Formula; Space group; Case; Method; Remark; Result
MgCd3Se3Te; P3m1; (11-20) surface, 8.7 Å film; HISS; -; theoretical smallest direct gap 2.720 eV
ordered Ba1.5Sr0.5Cu2O3; No. 1; -; MACE-MPA-0+D3(BJ) (machine-learned potential); -; ΔEf -1.76 eV/atom
Ir7Zn; Fm-3m; neutral Ir vacancy (next to 10 Ir and 2 Zn), 32-atom cell; r²SCAN+SOC; -; near-Fermi-level density of states (DOS, window half-width ≈ 0.4 eV) 0.820 states/eV per atom
ordered Hf0.5Ti0.5NbO4; No. 5; neutral O vacancy (VO) (next to 1 Hf and 2 Nb), 36-atom simulation cell, with respect to the elemental phases; HSE06; doubtful: it includes the strain energy of another functional's geometry; E_f 5.59 eV
distrontium cuprate; No. 71; Ag substitutional on Sr (AgSr), substituted fraction x = 1/10; r²SCAN; -; energy of substitution 5.64 eV
KMgSbCl6; No. 149; -; PBEsol; -; "elastic stiffness c44 6.75 GPa; Poisson's ratio (Voigt–Reuss–Hill average) 0.323; polycrystalline P-wave velocity 3.120 km s⁻¹; polycrystalline transverse sound velocity 1.596 km s⁻¹; elastic-constant Debye temperature TD 172.5 K"
ordered Sn0.25Si0.25Ge0.5; No. 160; Ga substitutional on Sn (GaSn) (site 2 of 2), substituted fraction x = 1/8; PBEsol; -; near-Fermi-level density of states (DOS, window half-width ≈ 0.4 eV) 0.118 states/eV per atom
TiZn3; -; (0001) film, about 8 Å thick; r²SCAN; -; electron work function 4.02 eV
SrCaNi4Sn2; P-6m2; Zn substituting for Sn, 25% Zn; r²SCAN; -; near-Fermi-level density of states (DOS, window half-width ≈ 0.4 eV) 0.617 states/eV per atom
Cs2SrZn2S4; No. 12; (010)-oriented surface, 6.1 Å thick; HISS; -; E_vac − E_CBM 2.33 eV
Mg2Ir3Zn3; No. 38; -; PBEsol; -; ΔEf -0.23 eV/atom
MgYAl; No. 189; -; r²SCAN+SOC; -; ΔEf -0.38 eV/atom
SrScCuTe3; No. 11; neutral Te vacancy (VTe) (4-fold site), 24-atom host supercell; PBEsol; -; "theoretical largest energy gap near the Fermi level 0.357 eV; theoretical energy separation between the highest filled and lowest empty states 0.357 eV"
IrAg2Zn8; No. 71; (001)-oriented surface, 11.4 Å thick; r²SCAN; -; electron work function 4.09 eV
Zn3SnSi2O9; C2; -; PBEsol; -; theoretical band-gap energy 1.52 eV
Hf2Ti3Al2C3; No. 160; B substitutional on C (BC) (next to 6 Hf), substituted fraction x = 1/12; r²SCAN; -; near-Fermi-level density of states (DOS, window half-width ≈ 0.4 eV) 0.321 states/eV per atom
PtTe2; P-3m1; Sn substituting for Te, 2.78% Sn; r²SCAN+SOC; -; near-Fermi-level density of states (DOS, window half-width ≈ 0.4 eV) 0.353 states/eV per atom
ordered W0.75Mo0.25S0.25Se1.75; No. 6; Bi substitutional on Se (BiSe) (site 6 of 7), substituted fraction x = 1/14; r²SCAN+rVV10; -; "unit-cell parameter a 5.696 Å; b lattice parameter 3.297 Å; c-axis length 13.29 Å; mean dopant–neighbour distance over the 3 closest atoms 2.860 Å; volumetric strain based on volume per atom 2.156 %"
Sc2Se3; P21/m; (010) surface, 5.7 Å film; PBEsol; -; VBM depth below vacuum 5.40 eV
Cu2ZrTeS2; No. 12; -; PET-OMAD-S (machine-learned potential); -; "polycrystalline shear modulus in the Voigt-Reuss-Hill approximation 22.09 GPa; Young's modulus (Voigt–Reuss–Hill average) 57.94 GPa; ω_max(Γ) of the simulation cell 354.3 cm^-1; alloy formation enthalpy from the C2/m parent compounds Cu2ZrTe3 and Cu2ZrS3 23.34 meV/atom; Poisson's ratio (Voigt–Reuss–Hill average) 0.312; polycrystalline P-wave velocity 3.741 km s⁻¹"
Ti6Pb2O; P-3m1; (10-10) surface, 5.1 Å film; r²SCAN+rVV10; -; surface energy σ 1.57 J/m^2
MoSiC2; No. 115; -; PBEsol; -; "elastic stiffness c33 354.5 GPa; elastic stiffness c44 63.00 GPa; Poisson's ratio (Voigt–Reuss–Hill average) 0.363"
Ba3Se2Po; No. 164; (10-10)-oriented surface, 4.1 Å thick; HSE06; -; VBM depth below vacuum 3.99 eV
zirconium dioxide; No. 12; (110)-oriented surface, 9.0 Å thick; HSE06; -; "average nearest-neighbor distance ⟨dNN⟩ 1.999 Å; film thickness (nucleus to nucleus) 7.608 Å; minimum atomic pair distance r_min 1.946 Å"
ordered Ga0.5Al0.5As0.25Sb0.75; No. 6; neutral antisite Sb on the As sublattice (SbAs) (next to 1 Al and 3 Ga), 32-atom simulation cell, with respect to the elemental phases; MACE-MPA-0 (machine-learned potential); -; E_f 0.35 eV
Sc4ZrZn; No. 123; (110)-oriented surface, 6.8 Å thick; PBEsol; -; electron work function 3.29 eV
YbNi2As2; No. 69; -; MACE-MPA-0 (machine-learned potential); -; "elastic stiffness c44 51.48 GPa; Poisson's ratio (Voigt–Reuss–Hill average) 0.310; polycrystalline P-wave velocity 4.236 km s⁻¹; polycrystalline transverse sound velocity 2.223 km s⁻¹; elastic-constant Debye temperature TD 292.8 K"
In7NiSe8; No. 8; long dopant–dopant distance; MACE-MPA-0 (machine-learned potential); doubtful: it includes the strain energy of another functional's geometry; pair interaction energy (negative = attractive) -0.120 eV
Ca5Ge3; No. 140; Pb substitutional on Ge (PbGe) (8-fold site), substituted fraction x = 1/12; MS-PBEl; doubtful: it includes the strain energy of another functional's geometry; energy of substitution -0.23 eV
Y2MnSnO6; R3; Pb substituting for Y (site 2 of 2), 1 in 8; r²SCAN; -; "net spin magnetisation per cell 19 μ_B; largest on-site spin moment 4.099 μ_B"
Sc3Rh2Al; No. 123; (101)-oriented surface, 12.3 Å thick; SG4; doubtful: it includes the strain energy of another functional's geometry; surface energy σ 2.04 J/m^2
Sc3Ir2CoSn3; P-62m; -; rev-vdW-DF2; -; "near-Fermi-level density of states (DOS, window half-width ≈ 0.4 eV) 0.596 states/eV per atom; DOS spin polarization near EF -7.15 %; largest on-site spin moment 0.266 μ_B"